First-principles data

At the r2SCAN+rVV10 level, rhombohedral Na$_2$BaCaBr$_6$ (R3) shows a volume of 32.7 Å³ per atom.
At the r²SCAN level, TlLa2IO8 (C2/m) shows a mean Bader charge (Tl) of 1.54 e, a mean Bader charge (La) of 2.24 e, a mean Bader charge (I) of 3.65 e and a mean Bader charge (O) of -1.21 e.